Simulation summary

pristine W(110) compared with an amorphous Si₃N₄ surface carrying 4.3 NH₂ and 4.3 NH groups per nm², initial uptake of HfCl4 after the inhibitor 2,2,6,6-tetramethyl-3,5-heptanedione (enol) (100 Pa; a full layer wherever it stays), precursor pressure of 10 Pa by transition-state theory on r²SCAN+rVV10 (no better than guessing on published processes) (remark: this method missed its lab check on sticking probabilities; first steps on ideal surfaces, not a film's selectivity; one patch of a glass that a learned potential made; the slab has a lower form; this approach missed its lab check on selectivity; uptake on Si3N4 may be too high; uptake on W(110) is rough) -> log10(R_W(110)/R_Si₃N₄) for uptake at 150 °C -7.8, log10(R_W(110)/R_Si₃N₄) for uptake at 250 °C -7.2, log10(R_W(110)/R_Si₃N₄) for uptake at 350 °C -7.0